Relaxed structures from a DFT study of interstitial Ni in MgZnO2 (Pmc21)

They can include metastable forms and reference structures, such as a clean host or a free molecule. Learned potentials proposed many of the starting structures, and made any amorphous part.

A periodic cell (Mg16NiO32Zn16, charge +1, atomic moments summing to 1 μB), relaxed in r2SCAN with forces of up to 0.18 eV/Å left:
65
Lattice="-6.5291 5.614 5.1527 -6.5291 5.614 -5.1527 -6.5291 -5.614 5.1527" pbc="T T T"
Mg -6.424 4.729 -2.785
O -8.075 3.779 -2.242
O -4.933 3.76 -1.984
O -9.805 6.496 -1.956
Zn -7.57 3.979 -0.467
Mg -9.9 0.774 -0.052
Zn -11.437 9.289 -0.06
Mg -6.548 0.902 0.013
Mg -3.286 0.994 0.037
Zn -11.594 3.722 -0.039
Zn -4.788 3.715 -0.005
Mg -9.83 6.574 0.015
O -13.039 10.327 0.449
O -8.243 1.674 0.638
O -11.453 1.827 0.574
O -4.947 1.857 0.598
O -13.118 4.693 0.633
O -6.348 4.791 0.638
O -11.462 7.458 0.602
Ni -9.218 3.181 0.732
O -10.022 4.773 0.772
Mg -3.275 -0.959 2.526
Zn -14.716 7.427 2.533
Mg -9.794 -0.986 2.592
Mg -6.543 -0.974 2.574
Zn -4.908 1.841 2.587
Zn -14.701 1.853 2.604
Zn -11.429 1.873 2.579
Mg -13.089 4.649 2.601
Mg -6.538 4.658 2.604
Zn -11.46 7.488 2.582
Zn -8.174 1.815 2.716
Mg -9.861 4.726 2.781
O -4.899 3.726 3.127
O -8.162 -1.878 3.171
O -4.891 -1.863 3.16
O -13.062 0.894 3.179
O -9.832 0.884 3.198
O -6.53 0.889 3.195
O -14.711 3.731 3.185
O -11.476 3.732 3.205
O -8.188 3.747 3.161
O -16.335 6.495 3.156
O -13.09 6.533 3.2
O -9.817 6.606 3.232
Mg -6.577 -4.635 5.097
Zn -8.173 -1.89 5.149
Mg -13.014 1.036 5.15
Mg -9.81 0.943 5.164
Mg -6.546 0.933 5.165
Zn -14.711 3.708 5.164
Zn -8.172 3.74 5.159
Zn -11.449 3.753 5.182
O -14.701 1.818 5.731
O -8.175 1.856 5.709
O -9.807 4.718 5.708
O -8.175 -3.755 5.77
O -9.762 -0.92 5.752
O -11.396 1.893 5.758
O -16.364 4.592 5.78
O -13.089 4.665 5.769
Mg -9.796 -0.995 7.702
Zn -14.706 1.866 7.713
Zn -11.43 1.86 7.726
O -13.07 0.933 8.301

A periodic cell (Mg40NiO80Zn40, charge +2, atomic moments summing to 2 μB), relaxed in r2SCAN:
161
Lattice="13.0582 0 0 6.5291 5.614 -10.3053 6.5291 11.228 5.1527" pbc="T T T"
Mg 9.792 4.744 -7.819
Zn 14.694 7.456 -7.755
Zn 17.947 7.455 -7.757
Mg 16.324 10.243 -7.785
Mg 6.554 4.634 -7.705
Mg 13.029 4.635 -7.705
Mg 16.32 4.642 -7.746
Zn 8.151 7.487 -7.736
Zn 11.437 7.49 -7.738
Mg 13.07 10.243 -7.746
Mg 19.577 10.242 -7.747
Mg 9.794 10.256 -7.704
O 14.704 9.337 -7.163
O 17.943 9.335 -7.162
O 16.325 12.111 -7.167
O 6.533 6.505 -7.124
O 9.795 6.543 -7.134
O 13.052 6.505 -7.123
O 16.321 6.508 -7.135
O 11.436 9.355 -7.135
O 21.21 9.353 -7.135
O 13.078 12.11 -7.138
O 19.571 12.109 -7.138
O 22.854 12.126 -7.1
Zn 4.821 3.737 -5.158
Zn 14.751 3.738 -5.157
Mg 6.485 6.639 -5.157
Mg 9.792 6.555 -5.171
Mg 13.099 6.641 -5.156
Mg 16.321 6.59 -5.159
Zn 14.714 9.388 -5.171
Zn 17.93 9.385 -5.169
Mg 13.052 12.153 -5.177
Mg 16.324 12.178 -5.215
Mg 19.595 12.152 -5.176
Zn 14.694 14.954 -5.195
Zn 17.957 14.953 -5.194
Zn 8.158 9.347 -5.143
Zn 11.424 9.348 -5.142
Mg 9.794 12.163 -5.133
Zn 21.191 14.942 -5.115
Zn 24.511 14.946 -5.114
Zn 7.904 3.858 -4.952
Zn 11.67 3.862 -4.953
O 9.788 4.577 -4.638
O 8.162 7.443 -4.572
O 11.422 7.444 -4.571
O 14.717 7.522 -4.554
O 17.926 7.52 -4.554
O 14.697 13.071 -4.584
O 17.951 13.071 -4.583
O 16.325 15.913 -4.594
O 22.85 15.897 -4.572
O 16.317 4.724 -4.53
O 6.378 4.79 -4.476
O 13.199 4.792 -4.476
O 9.792 10.288 -4.538
O 13.065 10.296 -4.546
O 19.579 10.295 -4.544
O 16.322 10.358 -4.511
O 11.436 13.061 -4.549
O 21.211 13.059 -4.547
O 13.095 15.897 -4.516
O 19.553 15.899 -4.515
Zn 14.605 13.027 -2.657
Zn 18.035 13.027 -2.655
Zn 4.9 1.865 -2.569
Zn 8.158 1.853 -2.556
Zn 11.432 1.854 -2.559
Zn 14.693 1.864 -2.569
Mg 9.792 4.642 -2.593
Mg 16.322 4.667 -2.556
Zn 8.152 7.483 -2.58
Zn 11.429 7.481 -2.579
Zn 14.709 7.505 -2.568
Zn 17.935 7.503 -2.569
Mg 13.051 10.244 -2.577
Mg 19.593 10.244 -2.575
Mg 9.793 10.26 -2.564
Zn 11.406 13.074 -2.572
Zn 21.235 13.077 -2.569
Mg 6.468 4.698 -2.495
Mg 13.117 4.697 -2.495
Mg 16.322 10.301 -2.549
O 8.139 3.747 -2.066
O 11.446 3.746 -2.067
O 4.874 3.732 -1.964
O 14.712 3.731 -1.965
O 9.791 6.505 -2.021
O 13.071 6.566 -1.952
O 8.163 9.355 -1.981
O 11.423 9.355 -1.982
O 14.702 9.394 -1.963
O 17.941 9.393 -1.963
O 9.792 12.134 -1.951
O 13.049 12.124 -1.966
O 19.593 12.125 -1.966
O 11.44 14.965 -1.987
O 21.201 14.966 -1.985
O 16.322 6.536 -1.95
O 6.514 6.565 -1.95
O 14.787 14.924 -1.892
O 17.853 14.924 -1.891
O 16.32 12.237 -1.818
Ni 16.319 14.04 -0.817
Mg 6.524 0.923 -0.007
Mg 9.795 0.919 -0.039
Mg 13.069 0.922 -0.007
Mg 3.267 0.955 -0.036
Zn 4.888 3.725 0.027
Zn 8.163 3.714 -0.033
Zn 11.429 3.713 -0.033
Zn 14.706 3.725 0.025
Mg 13.049 6.55 0.016
Mg 16.324 6.54 0.024
Mg 6.542 6.551 0.017
Mg 9.795 6.559 -0.038
Zn 14.651 9.266 0.014
Zn 17.989 9.266 0.014
Zn 8.163 9.355 0.006
Zn 11.429 9.355 0.005
Mg 9.794 12.18 0.022
Mg 13.071 12.175 -0.006
Mg 19.574 12.174 -0.005
Mg 16.323 11.889 0.23
O 8.167 1.83 0.545
O 11.424 1.829 0.544
O 9.796 4.67 0.538
O 14.79 13.13 0.499
O 17.854 13.131 0.498
O 1.634 1.832 0.582
O 4.9 1.832 0.581
O 3.267 4.671 0.631
O 6.547 4.664 0.577
O 13.046 4.662 0.576
O 14.681 7.414 0.618
O 17.966 7.415 0.619
O 8.173 7.467 0.569
O 11.418 7.467 0.568
O 9.796 10.308 0.597
O 13.079 10.314 0.604
O 19.566 10.312 0.602
O 11.45 13.095 0.586
O 21.195 13.095 0.586
O 16.321 10.086 0.712
Zn 4.905 7.44 2.602
Zn 14.686 7.438 2.6
Zn 8.166 7.455 2.551
Zn 11.427 7.455 2.551
Mg 6.531 10.241 2.569
Mg 13.058 10.241 2.57
Mg 9.796 10.252 2.561
Mg 16.323 10.143 2.676
O 8.167 9.341 3.143
O 11.423 9.341 3.144
O 16.324 12.09 3.094
O 14.652 9.318 3.21
O 17.994 9.32 3.211
O 9.796 12.129 3.15
O 13.075 12.125 3.156
O 19.573 12.126 3.154

A periodic cell (Mg40NiO80Zn40), relaxed in r2SCAN with forces of up to 0.18 eV/Å left:
161
Lattice="13.0582 0 0 6.5291 5.614 -10.3053 6.5291 11.228 5.1527" pbc="T T T"
Mg 6.545 4.662 -7.71
Mg 9.799 4.651 -7.729
Mg 13.053 4.66 -7.717
Mg 16.332 4.674 -7.71
Zn 8.164 7.471 -7.746
Zn 11.423 7.485 -7.734
Zn 14.679 7.49 -7.716
Zn 17.965 7.496 -7.721
Mg 9.801 10.272 -7.749
Mg 13.053 10.28 -7.723
Mg 16.319 10.274 -7.73
Mg 19.596 10.278 -7.73
O 21.231 9.353 -7.178
O 19.587 12.164 -7.173
O 6.533 6.534 -7.119
O 9.796 6.523 -7.128
O 13.051 6.531 -7.121
O 16.325 6.549 -7.127
O 11.426 9.365 -7.143
O 14.687 9.375 -7.139
O 17.956 9.379 -7.15
O 22.835 12.119 -7.083
O 13.049 12.157 -7.119
O 16.311 12.151 -7.137
Zn 4.92 3.752 -5.154
Zn 14.71 3.795 -5.153
Mg 6.53 6.588 -5.155
Mg 9.793 6.573 -5.157
Mg 13.052 6.574 -5.156
Mg 16.331 6.594 -5.155
Zn 8.207 9.349 -5.205
Zn 11.432 9.358 -5.156
Zn 14.692 9.363 -5.151
Zn 17.971 9.381 -5.16
Mg 16.326 12.187 -5.164
Mg 19.601 12.23 -5.217
Zn 8.16 3.764 -5.145
Zn 11.415 3.75 -5.148
Mg 13.064 12.19 -5.149
Mg 22.852 12.179 -5.127
Zn 14.692 14.969 -5.141
Zn 17.955 14.97 -5.145
Zn 21.214 14.972 -5.104
Zn 24.499 14.973 -5.085
O 19.639 10.348 -4.678
O 13.053 4.7 -4.556
O 16.35 4.719 -4.575
O 8.165 7.484 -4.567
O 11.422 7.477 -4.568
O 14.684 7.477 -4.577
O 17.962 7.497 -4.576
O 13.058 10.317 -4.561
O 16.326 10.317 -4.564
O 14.7 13.085 -4.553
O 17.963 13.081 -4.566
O 6.535 4.722 -4.546
O 9.796 4.706 -4.546
O 9.806 10.305 -4.54
O 11.431 13.079 -4.541
O 21.224 13.086 -4.542
O 13.078 15.924 -4.518
O 16.327 15.917 -4.545
O 19.578 15.924 -4.528
O 22.852 15.934 -4.528
Mg 19.716 10.355 -2.749
Zn 4.91 1.863 -2.568
Zn 8.164 1.873 -2.564
Zn 11.43 1.868 -2.561
Zn 14.7 1.866 -2.564
Mg 16.328 4.629 -2.615
Mg 6.529 4.666 -2.576
Mg 9.787 4.659 -2.576
Mg 13.053 4.651 -2.584
Zn 8.153 7.486 -2.582
Zn 11.414 7.478 -2.582
Zn 14.672 7.471 -2.591
Zn 17.948 7.483 -2.586
Mg 9.831 10.279 -2.578
Mg 13.062 10.28 -2.597
Mg 16.343 10.268 -2.593
Zn 11.445 13.098 -2.555
Zn 14.708 13.091 -2.563
Zn 17.961 13.087 -2.574
Zn 21.25 13.117 -2.565
O 18.088 9.432 -2.206
O 4.902 3.751 -1.995
O 8.156 3.761 -1.986
O 11.42 3.757 -1.993
O 14.689 3.756 -2.002
O 6.521 6.543 -1.964
O 9.78 6.532 -1.973
O 13.043 6.521 -1.98
O 16.315 6.508 -2.042
O 8.186 9.38 -2.009
O 11.445 9.359 -1.995
O 14.694 9.362 -2.037
O 9.809 12.144 -1.96
O 13.075 12.139 -1.961
O 19.611 12.157 -1.974
O 11.436 14.985 -1.989
O 14.701 14.974 -1.978
O 17.956 14.968 -1.981
O 21.224 14.995 -1.987
O 16.34 12.127 -1.949
Zn 18.473 9.614 -0.348
Mg 16.225 6.433 -0.085
Zn 14.588 9.32 -0.061
Mg 3.27 0.944 0
Mg 6.532 0.946 0.004
Mg 13.052 0.938 0.003
Mg 9.794 0.972 0.048
Zn 4.901 3.731 -0.002
Zn 8.161 3.733 0.001
Zn 11.413 3.733 -0.003
Zn 14.659 3.698 -0.012
Mg 6.508 6.531 0.01
Mg 12.996 6.528 -0.005
Mg 9.762 6.555 -0.003
Zn 8.299 9.347 -0.024
Zn 11.437 9.342 -0.005
Mg 9.821 12.199 0.014
Mg 13.075 12.18 0.015
Mg 16.308 12.198 0.028
Mg 19.656 12.302 -0.008
O 1.629 1.827 0.577
O 4.9 1.848 0.584
O 8.152 1.86 0.604
O 11.436 1.86 0.601
O 3.235 4.614 0.588
O 6.534 4.67 0.609
O 9.785 4.691 0.602
O 13.043 4.667 0.598
O 17.873 7.22 0.633
O 14.627 7.405 0.571
O 8.132 7.483 0.578
O 11.386 7.463 0.575
O 9.854 10.329 0.617
O 13.028 10.304 0.609
O 19.844 10.459 0.618
O 11.451 13.104 0.594
O 14.686 13.124 0.601
O 17.968 13.085 0.594
O 21.28 13.158 0.599
Ni 16.826 8.738 0.742
O 16.065 10.418 0.756
Zn 4.871 7.509 2.644
Zn 8.146 7.491 2.581
Zn 11.416 7.488 2.565
Zn 14.723 7.496 2.559
Mg 6.544 10.285 2.578
Mg 9.806 10.271 2.587
Mg 13.069 10.261 2.581
Mg 16.307 10.305 2.719
O 8.171 9.368 3.172
O 11.431 9.361 3.174
O 14.671 9.351 3.23
O 9.803 12.143 3.181
O 13.067 12.136 3.184
O 16.327 12.19 3.238
O 19.595 12.154 3.185
O 17.991 9.406 3.254

A periodic cell (Mg40NiO80Zn40, charge +1, atomic moments summing to 1 μB), relaxed in r2SCAN:
161
Lattice="13.0582 0 0 6.5291 5.614 -10.3053 6.5291 11.228 5.1527" pbc="T T T"
Mg 9.792 4.595 -7.796
Zn 11.423 7.442 -7.781
Zn 8.156 7.456 -7.769
Mg 9.795 10.281 -7.754
Mg 13.098 10.295 -7.808
Mg 19.556 10.29 -7.79
Mg 6.537 4.662 -7.723
Mg 13.05 4.66 -7.727
Mg 16.323 4.664 -7.716
Zn 14.686 7.474 -7.723
Zn 17.955 7.475 -7.722
Mg 16.323 10.258 -7.721
O 9.791 6.479 -7.212
O 11.457 9.362 -7.234
O 21.2 9.368 -7.209
O 6.543 6.538 -7.104
O 13.042 6.537 -7.106
O 16.321 6.539 -7.112
O 14.68 9.365 -7.134
O 17.963 9.364 -7.136
O 13.054 12.128 -7.117
O 16.323 12.13 -7.123
O 19.59 12.132 -7.117
O 22.852 12.127 -7.099
Zn 11.738 9.368 -5.357
Mg 9.797 6.339 -5.284
Zn 20.979 9.437 -5.31
Zn 8.141 3.681 -5.151
Zn 14.746 9.349 -5.152
Zn 17.911 9.352 -5.155
Zn 14.68 14.973 -5.168
Zn 17.957 14.975 -5.171
Zn 11.449 3.68 -5.15
Zn 14.695 3.747 -5.143
Zn 4.908 3.754 -5.145
Mg 13.058 6.528 -5.138
Mg 6.552 6.555 -5.136
Mg 16.329 6.569 -5.143
Mg 13.068 12.213 -5.146
Mg 16.322 12.192 -5.148
Mg 19.572 12.22 -5.145
Mg 22.842 12.247 -5.132
Zn 21.213 14.991 -5.141
Zn 24.485 14.983 -5.136
O 16.327 4.701 -4.55
O 8.262 7.436 -4.586
O 11.358 7.393 -4.579
O 14.675 7.472 -4.569
O 17.978 7.476 -4.569
O 14.696 13.098 -4.558
O 17.944 13.103 -4.557
O 16.319 15.917 -4.596
O 9.795 4.585 -4.538
O 6.552 4.695 -4.544
O 13.047 4.677 -4.539
O 13.118 10.33 -4.518
O 16.324 10.322 -4.532
O 19.52 10.341 -4.517
O 11.435 13.097 -4.544
O 21.201 13.114 -4.544
O 13.062 15.927 -4.542
O 19.575 15.931 -4.545
O 22.851 15.923 -4.536
O 9.705 10.445 -4.388
Ni 9.847 8.635 -4.29
Zn 8.167 1.843 -2.568
Zn 11.426 1.842 -2.565
Zn 4.909 1.87 -2.558
Zn 14.68 1.869 -2.553
Mg 6.539 4.645 -2.572
Mg 9.795 4.615 -2.571
Mg 13.051 4.642 -2.568
Mg 16.323 4.655 -2.581
Zn 14.689 7.489 -2.574
Zn 17.951 7.491 -2.575
Mg 16.32 10.271 -2.558
Zn 11.436 13.119 -2.551
Zn 14.694 13.085 -2.566
Zn 17.96 13.086 -2.566
Zn 21.21 13.123 -2.552
Zn 8.183 7.475 -2.509
Zn 11.407 7.473 -2.494
Mg 13.058 10.275 -2.539
Mg 19.577 10.277 -2.54
Mg 9.774 10.369 -2.374
O 8.161 3.727 -1.988
O 11.428 3.727 -1.984
O 4.898 3.758 -1.993
O 14.692 3.757 -1.989
O 6.537 6.536 -2.001
O 13.051 6.532 -1.993
O 16.321 6.533 -1.988
O 11.424 9.372 -1.957
O 14.689 9.362 -1.979
O 17.949 9.363 -1.976
O 13.056 12.146 -1.961
O 16.326 12.14 -1.963
O 19.592 12.147 -1.956
O 11.434 15.003 -1.979
O 14.692 14.972 -1.988
O 17.953 14.974 -1.987
O 21.212 15.005 -1.977
O 9.792 6.482 -1.944
O 8.142 9.363 -1.945
O 9.793 12.236 -1.892
Mg 3.263 0.949 -0.026
Mg 6.532 0.951 -0.01
Mg 9.794 0.951 0.014
Mg 13.056 0.951 -0.003
Zn 4.895 3.75 -0.012
Zn 8.173 3.726 -0.009
Zn 11.42 3.729 -0.004
Zn 14.693 3.749 -0.007
Mg 9.793 6.541 0.029
Mg 6.527 6.576 -0.024
Mg 13.063 6.573 -0.016
Mg 16.324 6.572 -0.015
Zn 8.148 9.345 0.049
Zn 11.432 9.35 0.044
Zn 14.696 9.35 0.014
Zn 17.95 9.349 0.016
Mg 13.051 12.169 0.014
Mg 16.325 12.159 0.011
Mg 19.599 12.168 0.018
Mg 9.796 12.227 0.071
O 1.634 1.863 0.565
O 4.895 1.861 0.556
O 8.157 1.853 0.6
O 11.43 1.854 0.6
O 3.266 4.701 0.592
O 6.541 4.702 0.552
O 9.794 4.673 0.621
O 13.051 4.701 0.566
O 8.161 7.454 0.592
O 11.426 7.459 0.586
O 14.693 7.462 0.59
O 17.956 7.461 0.589
O 9.791 10.32 0.588
O 13.063 10.297 0.61
O 16.322 10.292 0.618
O 19.579 10.298 0.617
O 14.689 13.047 0.597
O 17.96 13.046 0.601
O 11.446 13.108 0.61
O 21.205 13.103 0.615
Zn 4.893 7.473 2.578
Zn 8.162 7.47 2.584
Zn 11.425 7.471 2.579
Zn 14.694 7.473 2.579
Mg 6.52 10.259 2.585
Mg 9.792 10.265 2.573
Mg 13.065 10.259 2.579
Mg 16.323 10.255 2.589
O 8.159 9.352 3.149
O 11.427 9.353 3.146
O 14.69 9.349 3.174
O 17.953 9.346 3.179
O 9.795 12.141 3.158
O 13.061 12.128 3.18
O 16.324 12.125 3.197
O 19.588 12.127 3.187

A periodic cell (Mg16NiO32Zn16), relaxed in r2SCAN with forces of up to 0.14 eV/Å left:
65
Lattice="-6.5291 5.614 5.1527 -6.5291 5.614 -5.1527 -6.5291 -5.614 5.1527" pbc="T T T"
Mg -6.594 4.73 -2.64
O -9.784 6.492 -2.251
O -8.162 3.735 -2.032
Zn -5.375 2.11 -1.789
O -5.017 3.989 -1.803
Mg -9.655 6.472 -0.315
Zn -11.421 9.359 -0.056
Mg -9.839 0.962 -0.005
Zn -11.433 3.741 0.006
Zn -8.133 3.697 -0.036
Mg -3.272 0.909 0.084
Mg -6.666 0.847 0.226
Zn -4.896 3.892 0.192
O -11.322 7.435 0.174
O -4.979 1.878 0.452
O -9.761 4.668 0.498
O -13.058 10.311 0.543
O -11.467 1.857 0.576
O -8.246 1.868 0.64
O -13.063 4.712 0.584
O -6.595 4.716 0.645
Ni -10.579 7.014 1.807
Mg -3.295 -1.047 2.514
Zn -14.661 1.936 2.502
Mg -9.805 4.604 2.509
Zn -14.78 7.463 2.542
Mg -9.858 -1.023 2.56
Mg -6.552 -1.03 2.607
Zn -11.444 1.84 2.56
Zn -8.227 1.843 2.609
Zn -4.923 1.88 2.551
Mg -16.313 4.683 2.609
Mg -13.048 4.71 2.57
Mg -6.589 4.673 2.597
O -13.104 0.948 3.15
O -6.548 0.883 3.066
O -11.445 3.724 3.124
O -14.687 3.768 3.149
O -4.918 3.766 3.07
O -8.203 -1.877 3.161
O -4.912 -1.896 3.17
O -9.827 0.87 3.171
O -8.185 3.712 3.16
O -16.392 6.544 3.185
O -9.697 6.405 3.297
O -13.338 6.462 3.416
Mg -6.554 -4.646 5.096
Zn -8.161 -1.866 5.138
Mg -13.028 0.935 5.113
Mg -9.772 0.942 5.131
Mg -6.497 0.941 5.074
Zn -14.723 3.715 5.133
Zn -11.454 3.707 5.1
Zn -8.175 3.731 5.132
O -14.667 1.823 5.626
O -8.166 -3.743 5.698
O -11.406 1.828 5.711
O -8.124 1.837 5.713
O -9.822 4.62 5.728
O -16.342 4.7 5.731
O -9.743 -0.894 5.807
O -13.075 4.584 5.808
Zn -11.473 1.849 7.693
Zn -14.739 1.871 7.651
O -13.102 0.937 8.291

A periodic cell (Mg16NiO32Zn16), relaxed in r2SCAN with forces of up to 0.26 eV/Å left:
65
Lattice="-6.5291 5.614 5.1527 -6.5291 5.614 -5.1527 -6.5291 -5.614 5.1527" pbc="T T T"
Mg -9.686 4.781 -2.567
Mg -6.484 4.6 -2.52
O -8.154 3.729 -1.985
O -4.857 3.711 -1.944
O -9.712 6.605 -1.938
Mg -6.511 0.981 -0.011
Mg -3.21 0.984 -0.015
Zn -11.391 3.733 0.008
Zn -8.163 3.736 -0.005
Zn -4.855 3.717 0.03
Mg -13.029 6.604 0.025
Mg -9.746 6.602 0.024
Zn -11.388 9.393 0.01
Mg -13.022 0.917 0.113
Mg -9.754 0.917 0.109
O -4.861 1.835 0.607
O -8.128 1.871 0.618
O -13.02 4.722 0.586
O -9.758 4.72 0.586
O -6.506 4.66 0.576
O -11.387 7.491 0.59
O -11.387 1.889 0.675
O -13.037 10.256 0.68
Mg -16.224 4.5 2.536
Mg -6.553 4.495 2.534
Mg -13.031 4.686 2.546
Mg -9.747 4.686 2.546
Mg -9.759 -1.016 2.629
Mg -6.558 -0.839 2.585
Zn -8.183 1.847 2.598
Zn -4.859 1.814 2.594
Zn -14.589 1.853 2.595
Zn -14.675 7.461 2.592
Zn -11.395 7.472 2.566
Zn -11.387 1.883 2.658
O -11.389 3.809 3.096
O -8.091 -1.892 3.166
O -4.857 -1.561 3.177
O -13.004 0.863 3.191
O -9.771 0.861 3.191
O -6.531 0.986 3.216
O -14.581 3.704 3.188
O -8.197 3.699 3.184
O -4.858 3.693 3.171
O -13.017 6.54 3.179
O -9.769 6.541 3.176
O -16.075 6.299 3.303
Zn -11.389 3.93 5.032
Zn -8.084 -1.88 5.147
Mg -13.009 0.93 5.159
Mg -9.762 0.93 5.158
Zn -14.642 3.733 5.17
Zn -8.135 3.742 5.165
O -11.385 1.992 5.507
O -9.737 -0.953 5.731
O -8.12 -3.744 5.769
O -14.616 1.849 5.769
O -8.158 1.856 5.765
O -16.266 4.643 5.829
O -13.03 4.731 5.772
O -9.748 4.735 5.772
Zn -11.383 2.45 7.356
Zn -14.63 1.836 7.75
Ni -11.394 0.61 8.431
O -13.239 0.672 8.465

A periodic cell (Mg16NiO32Zn16, charge +2, atomic moments summing to 2 μB), relaxed in r2SCAN:
65
Lattice="-6.5291 5.614 5.1527 -6.5291 5.614 -5.1527 -6.5291 -5.614 5.1527" pbc="T T T"
Mg -6.58 4.664 -2.56
Mg -9.832 4.953 -2.375
O -8.301 3.714 -2.089
O -4.942 3.761 -1.99
O -9.831 6.759 -1.883
Mg -3.303 0.919 0.022
Mg -9.832 0.985 -0.038
Zn -4.921 3.726 -0.005
Zn -11.464 3.771 -0.025
Zn -8.194 3.772 -0.024
Zn -11.469 9.398 -0.019
Mg -6.522 0.941 0.064
Mg -9.832 6.691 0.07
O -11.48 1.885 0.508
O -8.183 1.884 0.509
O -13.093 4.719 0.543
O -6.568 4.72 0.545
O -9.829 4.752 0.498
O -4.907 1.857 0.619
O -11.51 7.526 0.616
O -13.105 10.308 0.633
Mg -9.831 -0.975 2.522
Zn -11.458 1.838 2.511
Zn -8.196 1.836 2.512
Mg -13.053 4.635 2.517
Mg -9.831 4.647 2.494
Mg -6.609 4.636 2.518
Mg -6.554 -0.952 2.594
Zn -14.701 1.971 2.592
Zn -4.959 1.974 2.594
Zn -11.397 7.506 2.592
Zn -14.475 7.374 2.753
O -4.833 -1.9 3.063
O -9.829 0.902 3.105
O -11.436 3.717 3.114
O -8.225 3.716 3.113
O -16.362 6.677 3.079
O -8.193 -1.855 3.163
O -13.097 0.941 3.176
O -6.56 0.94 3.177
O -14.709 3.849 3.152
O -4.953 3.852 3.153
O -12.945 6.451 3.246
O -9.833 6.477 3.199
Mg -9.831 0.864 5.041
Zn -8.212 -1.89 5.148
Mg -13.066 1 5.149
Zn -14.726 3.783 5.133
Zn -11.547 3.803 5.052
Zn -8.12 3.8 5.051
Mg -6.611 -4.672 5.216
Mg -6.596 1 5.15
O -9.831 -0.93 5.746
O -16.362 4.731 5.703
O -8.228 -3.758 5.771
O -14.682 1.911 5.767
O -11.362 1.914 5.815
O -8.302 1.912 5.816
O -13.091 4.693 5.787
O -9.832 4.601 5.879
Ni -9.831 2.807 6.891
Mg -9.831 -0.902 7.708
Zn -14.797 1.891 7.742
Zn -11.72 1.759 7.904
O -13.249 0.839 8.398

A periodic cell (Mg16NiO32Zn16, charge +3, net moment 1 μB), relaxed in HSE06:
65
Lattice="-6.5291 5.614 5.1527 -6.5291 5.614 -5.1527 -6.5291 -5.614 5.1527" pbc="T T T"
Mg -6.529 4.689 -2.57
O -8.164 3.773 -1.998
O -4.864 3.779 -2.043
O -9.767 6.543 -1.922
Mg -3.22 0.967 0.021
Zn -8.164 3.745 -0.027
Zn -11.502 3.818 -0.041
Zn -4.829 3.816 -0.042
Mg -9.828 6.467 0.033
Zn -11.438 9.394 -0.027
Mg -10.007 1.178 0.235
Mg -6.331 1.165 0.237
O -8.168 1.774 0.541
O -9.819 4.604 0.603
O -6.511 4.604 0.603
O -13.092 4.788 0.569
O -11.419 7.507 0.603
O -13.03 10.332 0.614
O -11.612 1.993 0.66
O -4.726 1.987 0.652
Mg -9.747 -0.914 2.542
Mg -6.575 -0.925 2.546
Mg -13.036 4.63 2.505
Zn -14.7 7.59 2.486
Zn -11.28 7.566 2.538
Mg -3.271 -0.928 2.581
Zn -14.695 1.851 2.578
Zn -11.518 1.914 2.643
Zn -8.164 1.904 2.588
Zn -4.813 1.911 2.636
Mg -9.803 4.631 2.579
Mg -6.528 4.632 2.578
O -8.165 -1.887 3.115
O -4.929 -1.844 3.113
O -9.825 0.961 3.079
O -6.505 0.955 3.078
O -13.093 0.932 3.236
O -11.451 3.783 3.194
O -8.165 3.756 3.168
O -4.881 3.779 3.188
O -9.83 6.505 3.205
O -14.699 3.835 3.272
O -16.095 6.418 3.415
O -13.336 6.4 3.427
Ni -14.705 5.595 4.449
Zn -8.165 -1.827 5.119
Mg -9.793 1.019 5.077
Mg -6.535 1.019 5.076
Zn -11.423 3.776 5.135
Mg -6.582 -4.645 5.173
Mg -13.026 0.855 5.192
Zn -14.687 3.361 5.241
Zn -8.165 3.802 5.151
O -16.108 4.814 5.614
O -13.278 4.805 5.623
O -9.769 -0.828 5.719
O -8.164 1.905 5.709
O -8.166 -3.688 5.767
O -11.434 1.891 5.764
O -9.827 4.717 5.766
O -14.694 1.636 5.852
Mg -9.83 -0.979 7.655
Zn -11.531 1.927 7.71
Zn -14.685 1.807 7.831
O -13.02 0.89 8.358

A periodic cell (Mg16NiO32Zn16, charge +2, net moment 2 μB), relaxed in HSE06:
65
Lattice="-6.5291 5.614 5.1527 -6.5291 5.614 -5.1527 -6.5291 -5.614 5.1527" pbc="T T T"
Mg -6.464 4.614 -2.583
Mg -9.756 4.539 -2.505
O -9.755 6.476 -2.074
O -8.079 3.707 -1.958
O -4.755 3.704 -1.909
Mg -9.756 0.977 -0.056
Mg -9.755 6.577 -0.077
Zn -11.385 9.38 -0.068
Mg -13.037 0.955 0.013
Mg -6.476 0.955 0.011
Zn -11.329 3.721 0.017
Zn -8.184 3.722 0.017
Mg -3.227 0.656 0.205
Zn -5.111 3.852 0.176
O -4.752 1.902 0.487
O -11.364 7.503 0.541
O -11.397 1.851 0.588
O -8.115 1.853 0.588
O -9.757 4.743 0.621
O -13.018 10.29 0.595
O -12.88 4.776 0.667
O -6.634 4.777 0.666
Mg -9.756 -0.865 2.46
Zn -11.467 7.431 2.477
Mg -6.519 -1.001 2.569
Zn -14.654 1.849 2.554
Zn -4.857 1.848 2.554
Zn -11.378 1.888 2.571
Zn -8.133 1.888 2.571
Mg -12.97 4.67 2.64
Mg -9.757 4.693 2.6
Mg -6.541 4.67 2.639
Zn -14.65 7.448 2.566
O -13.027 0.893 3.116
O -6.484 0.892 3.117
O -14.634 3.736 3.084
O -4.878 3.736 3.083
O -16.285 6.491 3.123
O -8.228 -1.909 3.244
O -4.904 -1.907 3.195
O -9.755 0.928 3.161
O -11.359 3.755 3.201
O -8.153 3.756 3.2
O -13.011 6.533 3.203
O -9.756 6.631 3.306
Ni -9.755 -2.801 4.315
Mg -9.756 0.909 5.124
Mg -13.06 0.98 5.09
Mg -6.452 0.98 5.091
Zn -14.655 3.767 5.086
Zn -11.416 3.64 5.175
Zn -8.096 3.641 5.174
Zn -7.875 -1.761 5.328
O -8.231 -3.711 5.64
O -9.757 -1.059 5.646
O -11.407 1.762 5.736
O -8.105 1.763 5.736
O -14.677 1.89 5.694
O -16.285 4.712 5.676
O -13.022 4.678 5.748
O -9.756 4.471 5.846
Zn -14.574 1.818 7.63
Mg -9.756 -0.99 7.687
Zn -11.392 1.834 7.718
O -13.031 0.918 8.357
